Calculated properties

free-standing (-111) slab of monoclinic (P21/c) Hf0.5Zr0.5O2 with 5 cation layers, hafnium planes alternating with zirconium planes, each surface having 4 oxygen atom(s) per 44 Å² cell replaced with 2 fluorine atoms apiece by one-shot HSE06 on r2SCAN+rVV10 orbitals and geometries (remark: not checked against measurements; the k-mesh can miss a band edge) -> surface ionization potential on the side where the vacuum level lies higher 10.69 eV, ionization energy (IE) on the side with the lower vacuum energy 10.64 eV, higher-vacuum-level-side electron affinity 5.06 eV, electron affinity of the surface with the lower vacuum level 5.01 eV, calculated band gap Eg (counting any surface states) 5.64 eV
the reaction H2* → 2 H* on Ir(111) precovered with 2.5 (EtCp) per nm², 1.61 nm² cell by RPBE//rev-vdW-DF2 (remark: not checked against measurements; it may split as it lands) -> reaction energy with each species adsorbed separately -0.55 eV
aqueous cleavage of the Si-O bond of SiF3-OB(OH)3⁻ (a cluster model of borosilicate glass) by HF with H3O⁺, extra explicit H2O: 3, etchant: 1 mol/L, preassociated, mechanism: associative by ωB97M-V/C-PCM//B3LYP-D4 (remark: this method missed its lab check) -> free energy of the H-transfer transition state TS4 relative to the isolated reactants at 25 °C -44.2 kJ mol⁻¹, ΔG for forming the fourth intermediate, an adduct, from the isolated reactants at 25 °C -47.6 kJ mol⁻¹, Gibbs free energy of the fifth transition state (Si–O bond cleavage) relative to the separated reactants at 25 °C -37.5 kJ mol⁻¹, G(product complex) − G(separated reactants) at 25 °C -51.7 kJ mol⁻¹
outward diffusion of O at the Al/Co-terminated CoAl(110) surface, 1.5 O atoms/nm², from its most stable site 2.15 to 4.3 Å deep to that up to 2.15 Å deep by r2SCAN+rVV10 on rescaled rev-vdW-DF2 geometries (remark: not checked against measurements; the slab may have a lower magnetic state) -> overall classical barrier height (ZPE excluded) 0.00 eV
Co (space group P63/mmc), substrate-free layer, 0.4 nm thick, parallel to the (0001) plane, 2 monolayers, 300 K, transport along [1-100] by RPBE on rescaled PBEsol geometries (remark: not checked against measurements) -> ballistic electrical conductance per unit transverse length 6.23 G₀/nm, Sharvin conductance per unit area 1.19 ×10¹⁵ S/m², ballistic conductance per unit area relative to bulk 1.15, conductivity relative to bulk at the same constant relaxation time 1.25, relative contribution of the majority spin channel to the total ballistic conductance 45 %
Al(C2H5)* → Al* + C2H5* on the Al/Sc-terminated Al3Sc(111) surface by rev-vdW-DF2 (remark: this method puts whole depositions too far uphill) -> reaction energy with each species adsorbed separately 0.20 eV
amorphous In-Ga-Zn oxide (In:Ga:Zn = 1:2:1), O atom (neighbours Ga at 1.91 Å (which has 4 O), Ga at 1.95 Å (4 O), In at 2.23 Å (5 O), In at 2.30 Å (4 O); 2.88 Å from the defect) at an O vacancy (charge +1; the missing O was bonded to 3 In and 1 Ga; nearest metals In at 2.4 Å, In at 2.4 Å, In at 2.6 Å, Ga at 2.9 Å and Zn at 3.1 Å) by r2SCAN (remark: not checked against measurements; a learned potential made the glass; it may ionize in a larger cell; this form is never the stable one in HSE06) -> A_iso(¹⁷O) -131 MHz, ¹⁷O hyperfine principal value (smallest in magnitude) -118 MHz, intermediate-magnitude ¹⁷O A-tensor principal component -119 MHz, principal ¹⁷O hyperfine coupling constant of largest magnitude -156 MHz
amorphous InGaZnO4 of low density (5.53 g/cm³), Ga atom (bonded to 4 O; 3.57 Å from the defect) at an O vacancy holding two H (charge +2; as one H on metal and a hydroxyl; the missing O was bonded to 2 In and 2 Zn; nearest metals In at 1.9 Å, In at 2.1 Å, Zn at 2.4 Å, Zn at 3.1 Å and Ga at 3.6 Å) by r2SCAN (remark: such values missed their lab check; a learned potential made the glass) -> ⁷¹Ga quadrupolar coupling constant C_Q 13.4 MHz, quadrupolar asymmetry 0.68
the reaction CH3C(C)CCH2* → CH3CC* + CH2C* on Ru(0001) by harmonic transition-state theory on RPBE//rev-vdW-DF2 -> decadic logarithm of the forward rate coefficient in s⁻¹ at 200 °C 4.2, decadic logarithm of the forward rate coefficient in s⁻¹ at 300 °C 5.8, decadic logarithm of the forward rate coefficient in s⁻¹ at 400 °C 7.0, log10 of the reverse rate constant in s⁻¹ at 300 °C, per site at unit coverages 2.7
amorphous oxide of In and Ga in the atomic ratio 3:1, O atom (bonded to 4 In; to 3 In without the defect; 2.98 Å from the defect) at interstitial H (charge -1; as H on metal; nearest metals In at 1.8 Å, In at 1.9 Å, Ga at 3.1 Å, In at 3.2 Å and In at 3.4 Å) by r2SCAN (remark: such values missed their lab check; a learned potential made the glass; usually not the lowest form at this charge; includes a lasting rearrangement of the glass) -> oxygen-17 quadrupolar coupling C_Q 4.04 MHz, quadrupolar asymmetry 0.58
F-43m SiGe host with bismuth incorporated at 3.12% of the silicon lattice positions (7.3×10²⁰ cm⁻³), chemically ordered alloy, periodic neutral impurities, r2SCAN lattice of the undoped host, spin-orbit coupling neglected by HSE06 on r2SCAN geometries (remark: this method missed its lab check) -> optical mass m_opt of the unperturbed host bands filled to the same electron concentration 0.361 m_e, ħω_p (unscreened, undoped host in the RBA, equal electron density) 1.67 eV
amorphous In-Ga-Zn oxide (In:Ga:Zn = 3:1:2), O atom (bonded to 2 In and 1 Zn at 1.96 to 2.07 Å), defect-free, quenched sample 4 by r2SCAN (remark: such values missed their lab check; a learned potential made the glass) -> oxygen-17 quadrupolar coupling C_Q -4.25 MHz, quadrupolar asymmetry 0.62
β-Ga2O3, point defect Te_O, 3-fold Ga-coordinated O site, mean distance 1.91 Å, total magnetic moment 0 μB for q = +2 and 1 μB for q = +1 by DD-r2SCAN (remark: a lower electronic state was found; one charge is never the lowest (negative U); one vibration describes it poorly; other motions may carry the capture; the host also self-traps holes; such barriers missed their lab check, and real ones can be far lower) -> activation barrier for capture of a hole at charge +1, Marcus model 0.11 eV
AlN, point defect V_N, charge -2, spin 1/2, about Cs symmetry, nucleus: Al with 3 N at 1.93 to 1.96 Å, 2.74 Å from the atom with the most spin by r2SCAN on HSE06 geometries -> quadrupole coupling constant CQ(²⁷Al) -8.23 MHz, net spin within the atom's Voronoi cell 0.085 electrons
rutile TiO2, (111) film at 50% of the full misfit strain on MoO2, space group C2/c, ideal rutile axes with a ≤ b, single domain, T = 0 K, constant strain by LDA (remark: the same calculation in r2SCAN+rVV10 missed its lab check; undoped rutile TiO2 comes out much too soft) -> isotropic average of the static dielectric tensor 157, zero-frequency dielectric constant for E ⊥ film plane 177, static dielectric tensor component εaa 105, static κ along the b axis 105, zero-frequency relative permittivity for E ∥ c 261
GaAs, point defect H_As, 1E20 defects/cm3 of charge -2, H shifted off its lattice site (interstitial-like, adjacent vacancy), phonon scattering by carriers not included by HSE06 (partly with r2SCAN force constants) + T-matrix and Boltzmann transport (remark: the same calculation in r2SCAN missed its lab check on dopants that give free carriers; the defect's scattering is probably a little low; may not be converged in the phonon mesh; from a small supercell, whose images affect the defect strongly; rough, as an atom is too loosely held to be harmonic) -> suppression of the phonon thermal conductivity at 300 K 79 %, 1/κ_defective − 1/κ_pristine at 300 K 82 m K/kW